Task: estimate the MACE-MPA-0 (machine-learned potential) result for ordered Cd<sub>0.5</sub>Zn<sub>0.5</sub>S (#160).
Answer: lowest q = 0 optical phonon frequency ν<sub>opt</sub> (minus sign if imaginary) 55.53 cm⁻¹

Q: What does DFT-r2SCAN give for ordered Hf<sub>0.5</sub>Zr<sub>0.5</sub>C (#123)?
A: The lowest q = 0 optical phonon frequency ν<sub>opt</sub> (minus sign if imaginary) is 179.3 cm⁻¹.